formula; case; theory; remark; result
CO on hydroxylated w-ZnO(0001) with 5.6 bridge-bonded OH per nm²; coverage 0.92 per nm², intact; r2SCAN+rVV10; "the slab has an unscreened polarization field; a bond of the surface opens"; "deformation energy of the surface 3.07 eV; deformation energy of the adsorbate 0.86 eV; interaction energy of the deformed adsorbate and surface -4.82 eV; nonlocal dispersion term of the adsorption energy -0.14 eV; zero-point energy change on adsorption 0.11 eV; highest harmonic wavenumber of the adsorbate 1406 cm-1"
BuPO3H2 adsorbed on α-cristobalite SiO2(101) with 4.9 single silanols per nm²; coverage 0.61 per nm², intact; r2SCAN+rVV10; -; "deformation energy of the surface 0.40 eV; deformation energy of the adsorbate 0.22 eV; interaction energy of the deformed adsorbate and surface -2.02 eV; nonlocal dispersion term of the adsorption energy -0.30 eV"
NH2 adsorbed on hydroxylated anatase TiO2(001), with 4.7 terminal OH per nm²; coverage 0.78 per nm², intact; r2SCAN+rVV10; the real surface's reconstruction is left out; "deformation energy of the surface 0.37 eV; deformation energy of the adsorbate 0.04 eV; interaction energy of the deformed adsorbate and surface -1.10 eV; nonlocal dispersion term of the adsorption energy -0.14 eV; zero-point energy change on adsorption 0.12 eV; highest harmonic wavenumber of the adsorbate 3530 cm-1"
SiHMe3 adsorbed on amorphous InGaZnO4 with 6.9 OH per nm²; coverage 0.86 per nm², intact; r2SCAN+rVV10; "one small patch, and a learned potential made the glass; the surface is metastable, as it has a lower form"; "deformation energy of the surface 0.03 eV; deformation energy of the adsorbate 0.01 eV; interaction energy of the deformed adsorbate and surface -0.63 eV; nonlocal dispersion term of the adsorption energy -0.29 eV"